Simulation summary

Task: estimate the r2SCAN+rVV10 on rescaled r2SCAN geometries result for Ar bound to the C vacancy in CW (P$\bar{6}$m2) (Ar coordinated by 6 W and 8 C) (remark: not checked against measurements; the small cell strains the interstitial, raising its energy).
Answer: interstitial Ar–vacancy binding energy without zero-point correction (positive = attractive) 8.00 eV and Ar–vacancy binding energy (relative to interstitial Ar, positive for attraction, with r2SCAN ZPE correction) 8.00 eV

Task: estimate the RPBE on rescaled r2SCAN geometries result for Ar bound to the Ta vacancy in CTa (Fm$\bar{3}$m) (Ar coordinated by 6 C and 12 Ta) (remark: not checked against measurements; the small cell strains the interstitial, raising its energy).
Answer: interstitial Ar–vacancy binding energy without zero-point correction (positive = attractive) 6.05 eV and Ar–vacancy binding energy (relative to interstitial Ar, positive for attraction, with r2SCAN ZPE correction) 6.04 eV